r²SCAN+rVV10 predicts that the reaction SiH4(g) + Cl* → SiH3* + HCl(g) (exchange with a surface group; the two bonds swap partners) at a surface Ge atom on chlorine-covered germanium (001) 2×1 surface (2.56 nm² cell) has a ΔZPE‡ (transition state minus adsorbed state) of -0.07 eV, a ΔE_ZPE of the TS with respect to the separated reactants of -0.02 eV, a ZPE correction to the adsorption energy of the unreacted adsorbed state of 0.05 eV and a zero-point correction to ΔE_rxn, from the separated reactants to the separated products of -0.01 eV.

RPBE + transition-state theory with a kT/h prefactor predicts that a Si dangling bond (two O neighbors and one Si neighbor) near the interface between SiO2 and Si0.75Ge0.25(110) pseudomorphically strained to Si (1.4 Å into the amorphous SiO2 from interface 1, total charge 0, reaction: Si• + H2O → Si-OH + H) (remark: one path at one site in one model; the released atom ends up bonded, not free; an end point may not be fully relaxed; more than one step, with one saddle converged; not checked against measurements) has a log10 of the ZPE-corrected reverse rate constant in s⁻¹ at 125 °C of 1.1 and a log10 of the ZPE-corrected reverse rate constant in s⁻¹ at 400 °C of 6.1.

scalar-relativistic Hartree-Fock predicts that the Mg–S pair (neutral atoms, isolated) (lowest electronic state found, classical scattering by the repulsive part of the potential, by centre-of-mass energy) (remark: not checked against measurements) has a diffusion cross section at 100 eV of 2.72 Å², a diffusion cross section at 300 eV of 1.44 Å², a diffusion cross section at 1000 eV of 0.667 Å² and a diffusion cross section at 3000 eV of 0.264 Å².

r²SCAN+rVV10 predicts that H2S/θ-TaN(0001), bare Ta termination (coverage 1.12 per nm², intact) (remark: the surface is metastable, as it has a lower form; at best metastable, as a reacted form is lower in r2SCAN+rVV10) has a net charge of the adsorbed species by Bader partitioning of -0.41 e and a ΔWF on adsorption of -0.79 eV.

detailed balance with unit sticking on rev-vdW-DF2 gives cyclo[C(CH3)(SiH3)CHCHCHCH] adsorbed on Sc/Si-terminated ScSi(010) (axes c < a < b) (remark: this method missed its lab check on binding energies; the program warned about an electronic state) a log10 of the thermal desorption rate constant k_des in s⁻¹ at 200 °C of -4.1, a log10 of the thermal desorption rate constant k_des in s⁻¹ at 300 °C of -0.1 and a log10 of the thermal desorption rate constant k_des in s⁻¹ at 400 °C of 2.6.

rev-vdW-DF2 gives the band of the symmetric Mo-O stretch of O bonded to In and Mo (mixed with the skeletal bend at In bonded to six O; one mode per cell) at the reacting site after the step O-H* + MoO2Cl2 → O-MoO2Cl* + HCl on hydroxylated bixbyite In2O3(111), with 3.4 bridging OH per nm² (1.8 nm² cell) (remark: not checked against measurements; the product may have lower forms) a surface-normal component of the infrared intensity per cell of 81 km/mol.

G0W0 from r²SCAN + r²SCAN relaxation energies gives P on F's site in rutile MgF2 [P42/mnm] (remark: the host's gap may be too narrow; not converged with the cell's size; not checked against measurements) a (-1/-2) CTL above the VBM of 9.86 eV.

rev-vdW-DF2 gives adsorbed CH2C(CH2)NCCH2 on Al-terminated θ-CuAl2(001) (remark: the surface itself rearranges) a net charge of the adsorbed species by Bader analysis of -2.32 e, a Δφ on adsorption at 1.46 nm² per adsorbate of -0.16 eV and an upper end of the adsorbate's harmonic vibrational spectrum of 3097 cm⁻¹.

HSE06 (relaxed in HSE06) predicts that the N_O defect in a-In-Ga-Zn-O with a cation ratio of In:Ga:Zn = 4:2:3 (at an O site originally bonded to Zn at 1.94 Å, In at 2.12 Å, In at 2.24 Å, In at 2.28 Å) (remark: a learned potential made the glass; not checked against measurements, and a related check on crystals missed; the RPA puts such levels lower in energy; one site in one model) has a (+1/-1) CTL below the CBM of 0.82 eV.

r²SCAN+rVV10 predicts that a near-interface Si dangling bond with three Si back-bonds at SiO2/Si(001) (0.7 Å into the Si from interface 2, total charge 0, reaction: Si• + H2 → Si-H + H) (remark: one path at one site in one model; the released atom ends up bonded, not free; an end point may not be fully relaxed; more than one step, with one saddle converged; the same calculation in HSE06 missed its lab check) has an energy of the transition state with respect to the neutral dangling bond plus free H2 of 1.08 eV.

PBEsol ΔSCF on r²SCAN+rVV10 geometries predicts that a Si atom (in Cl2HSi; bonded to H and 2 Cl, and to 2 O of the surface) of reacted SiHCl3 (split into Cl2HSi (on O and Zr) and Cl (on Zr)) on (-111)-oriented monoclinic ZrO2 after surface hydroxylation (4.5 × 10¹⁴ OH/cm² in bridging sites) (coverage 0.75 per nm²) (remark: not checked against measurements; other products may be lower) has a Si 2p3/2 XPS chemical shift with respect to Si bound to H and 3 Cl in gas-phase SiHCl3 of -2.53 eV.

r²SCAN predicts that the point defect Zr_i in CoSi2 [Fm-3m, #225] has a ΔV_rel, 192-site supercell of 22.8 Å3, a distance from the point-defect atom to the closest silicon atom of 2.54 Å and a Bader charge of the Zr defect atom of 1.33 e.

HSE06-D3//r²SCAN+rVV10 gives atomic Cl adsorbed on β-Si3N4(0001) with 6.0 Cl and 6.0 NH per nm² (coverage 0.67 per nm²) (remark: not checked against measurements) an electronic adsorption energy ΔE_ads, exothermic negative of -0.27 eV and a ΔE_ads relative to ½ Cl2(g) of 1.04 eV.

r²SCAN with a full core hole gives an O atom (of a hydroxyl; neighbours In at 2.19 Å (which has 6 O), In at 2.29 Å (6 O), In at 2.33 Å (6 O); H at 0.992 Å; 0.99 Å from the defect) at interstitial H (charge +1; as a hydroxyl; nearest metals In at 2.7 Å, In at 2.8 Å, In at 2.8 Å, In at 3.0 Å and In at 3.0 Å) in a-InGaO (In:Ga = 3:1) (remark: such values missed their lab check; a learned potential made the glass; includes a lasting rearrangement of the glass) a chemical shift of the O K absorption edge onset vs. the same atom with the defect absent of 1.18 eV and an O K-edge absorption centroid shift relative to the same atom without the defect of 0.69 eV.

r²SCAN gives an O atom (bonded to 1 In, 1 Ga and 1 Zn; 3.44 Å from the defect) at interstitial H (charge -1; as H on metal; nearest metals In at 1.8 Å, Ga at 1.9 Å, Zn at 3.3 Å, In at 3.4 Å and In at 3.4 Å) in non-crystalline In–Ga–Zn oxide with [In]:[Ga]:[Zn] = 2:2:1 (remark: such values missed their lab check; a learned potential made the glass; usually not the lowest form at this charge; includes a lasting rearrangement of the glass) a ¹⁷O quadrupolar coupling constant C_Q of 5.19 MHz and an EFG asymmetry parameter η of 0.73.

r²SCAN-D4//ωB97X-D3(BJ) gives the gas-phase dissociative ionization e⁻ + n-C3F7OCH3 → CH3OCF2CFCF3 + F⁺ + 2 e⁻ (parent molecule: heptafluoropropyl methyl ether) a thermodynamic energy threshold E_thr at 0 K of 22.36 eV.

r²SCAN+rVV10 predicts that an unsupported 10-cation-layer slab model of the rutile (P42/mnm) TiO2 (001) surface (at -2% biaxial strain, bare) (remark: not checked against measurements) has an average bond length in cation layer 1 from the surface with the higher vacuum level of 1.813 Å, an average bond length in cation layer 2 from the surface with the higher vacuum level of 1.911 Å, an average bond length in cation layer 3 from the surface with the higher vacuum level of 1.910 Å, an average bond length in cation layer 4 from the surface with the higher vacuum level of 1.926 Å, an average bond length in cation layer 5 from the surface with the higher vacuum level of 1.925 Å and an average bond length in cation layer 6 from the surface with the higher vacuum level of 1.925 Å.

a collision-limit estimate on PBE0-D3(BJ) gives the gas-phase reaction [Ba(OH)2]2 → 2 Ba(OH)2 (remark: not checked against measurements) a log10 k∞ (s⁻¹), upper bound, 200 °C of -4.4, a log10 k∞ (s⁻¹), upper bound, 300 °C of -0.6 and a log10 k∞ (s⁻¹), upper bound, 400 °C of 2.0.

r²SCAN with HSE06 band edges predicts that the point defect Ar_i in 3C-SiC [F-43m, #216] (remark: the carriers may be the host's own; a lower state may be missing) has a highest stable charge q of 2 e and a lowest stable charge state q of 0.00 e.

transition-state theory on r²SCAN-D4//PBE0-D3(BJ) predicts that the gas-phase reaction SnH3(NHMe) → SnH4 + HN=CH2 (remark: not checked against measurements) has a lg(k∞/s⁻¹) at T = 200 °C of -15.5, a lg(k∞/s⁻¹) at T = 300 °C of -10.6 and a lg(k∞/s⁻¹) at T = 400 °C of -7.1.

r²SCAN-D4//ωB97X-D3(BJ) gives the gas-phase dissociative electron attachment e⁻ + CF4 → CF3 + F⁻ (remark: not checked against measurements) a thermodynamic energy threshold E_thr at 0 K of 2.11 eV.

ωB97M-V//ωB97X-D3(BJ) gives the gas-phase reaction CoCp(CO) + SiH(OSiH3)3 → CoH(Si(OSiH3)3)Cp(CO) (second reactant: a molecular model of a hydride; surface modeled: silica) (remark: not checked against measurements; the bond is only partly broken in the product) a ΔHr(T = 298 K) of -82.0 kJ mol⁻¹, a ΔG of reaction at 100 °C and 1 bar of -1.4 kJ mol⁻¹, a ΔG of reaction at 200 °C and 1 bar of 20.3 kJ mol⁻¹, a ΔG of reaction at 300 °C and 1 bar of 41.8 kJ mol⁻¹ and a ΔG of reaction at 400 °C and 1 bar of 63.2 kJ mol⁻¹.

LC-ωPBE-D3(BJ)/SMD//B3LYP-D4 predicts that NH3-induced Si-Br cleavage in Si(SiH3)3-Br (halogen-etched Si cluster model, aqueous) (3 further explicit waters, etchant at 1 mol/L, associative path) (remark: this method missed its lab check; no saddle was found, so a constrained structure stands in for it) has a ΔG_TS2 relative to the free reactants (Si-Br breaking, T = 25 °C) of 30.1 kJ mol⁻¹.

rev-vdW-DF2 gives (CH3)3CNH* → (CH3)3CN* + H* on Mo(321) (remark: this method missed its lab check) an activation barrier relative to the adsorbed reactant of 0.85 eV.

PBEsol at r²SCAN's lattice predicts that interstitial H next to interstitial O in alpha-Al2O3 [R-3c] (charge +1, C1 symmetry, local vibrational mode: the 2nd highest of 4, a bend or wag of H across its bond to O) has a harmonic wavenumber for a supercell of 80 lattice sites with single-k-point sampling of 1582 cm⁻¹.

ωB97M-V/C-PCM//B3LYP-D4 predicts that the aqueous cleavage of the Si-Si bond of Si(SiH3)(PH2)(OH)-SiH3 (a cluster model of silicon with phosphorus) by HF (3 further explicit waters, etchant at 1 mol/L, associative path) (remark: this method missed its lab check; the change with temperature is unreliable) has a log10 of the per-bond transition state theory rate in s⁻¹ at 80 °C in 1 M etchant of -3.8.

r²SCAN gives Mo replacing Nb at the peak of the γ-surface path for a 1/2[1-11] displacement on (110) in Nb [Im-3m, #229] a net atomic charge of Mo from Bader analysis, site nearest the fault plane of -0.77 e, a nearest-neighbor distance of Mo on the site nearest the fault plane of 2.733 Å, a QTAIM charge of Mo at a site remote from the fault of -0.75 e, a nearest-neighbor distance of Mo far from the fault of 2.81 Å and a relaxation volume at a bulk-like site far from the fault plane of -2.8 Å3.

r²SCAN+rVV10 on rev-vdW-DF2 geometries predicts that an ordered monolayer of the thiol C10H5F17S (R-SH → RS* + H*, R = 1H,1H,2H,2H-perfluorodecyl, H* on a surface anion) on bare wurtzite ZnO(10-10) (2.98 molecules per nm², 1 per cell) (remark: this kind of calculation missed its lab check; such changes were mostly too negative) has a coating-induced vacuum level shift without band bending of 0.41 eV.

CCSD(T)//ωB97X-D3(BJ) predicts that the gas-phase ion-pair formation e⁻ + AlMe2(OAc) → AlMe2⁺ + OAc⁻ + e⁻ (remark: not checked against measurements) has a thermodynamic energy threshold E_thr at 0 K of 9.03 eV.

B2GP-PLYP-D3(BJ)//ωB97X-D3(BJ) gives the gas-phase dissociative ionization e⁻ + YCl3(PH3) → YCl3 + PH3⁺ + 2 e⁻ (remark: not checked against measurements) a thermodynamic energy threshold E_thr at 0 K of 10.65 eV.

PBEsol ΔSCF on r²SCAN+rVV10 geometries predicts that an O atom (in CHO2; bonded to C, and to Al of the surface; one of 2 alike) of reacted HCOOH (split into CHO2 (on Al) and H (on N)) on clean (10-10)-oriented AlN surface (coverage 1.08 per nm²) (remark: not checked against measurements; other products may be lower; less sure, as electrons probably drifted into a level that the hole pulls down) has a ΔEB(O 1s) relative to C-bonded O in HCOOH gas of -0.86 eV.

transition-state theory on optB88-vdW//r²SCAN+rVV10 predicts that (cyclopentadienyl)tris(dimethylamido)hafnium adsorbed on a full inhibitor layer of ethanol (bound by EtOH → C2H5O* + ½ H2; 6.7 per nm²), less one molecule per cell, on bare W(110) (1.48 nm² cell, gas at 10 Pa) (remark: not checked against measurements; its electronic state is in doubt; the reference layer relaxed to a lower form; with estimated vibrations) has a log10 θ_mol,eq (fractional, non-reactive) at 250 °C of -6.6.